{"formula": "Mn24GeSi7O32F16", "sg": "Cm", "xc": "r2SCAN+U", "magnetic moment [μ_B/atom]": 0.00}